First-principles data

crystal	space group	theory	distance to the next valence band [eV]
NiMg$_2$Na$_2$H$_6$	Pnma	r²SCAN	0.00
C$_{15}$H$_{11}$N$_5$O	P$\bar{1}$	r2SCAN+rVV10	0.24
BiMg$_4$CsSb$_2$	P4/mmm	r2SCAN+rVV10	0.01
FrRb2Br3	P-3m1	r2SCAN+rVV10	0.00
K2BaCd2O4	C2/m	r²SCAN	0.01
TiBa$_2$Te$_4$	P2$_1$/m	r2SCAN+rVV10	0.00
ThAg$_2$Rb$_2$S$_4$	C2/m	r2SCAN+rVV10	0.42
Sr$_2$BN$_2$I	P2$_1$/m	r²SCAN	0.00
C$_6$H$_{10}$O$_2$S	Pnma	r2SCAN+rVV10	0.00
C9H16N2O7S	P21	r2SCAN+rVV10	0.00
SnAg$_2$SrSe$_2$S$_2$	C2	r2SCAN+rVV10	1.90
HfSc$_2$CaS$_6$	R3	r²SCAN	0.02
LuAgSe2	P-3m1	r²SCAN	0.00
AcAg2BS4	I222	r²SCAN	1.66
AuCs$_2$Br$_5$	I4mm	r2SCAN+rVV10	0.12
rubidium hexafluoronickelate(IV)	Fm$\bar{3}$m	r2SCAN+U	0.00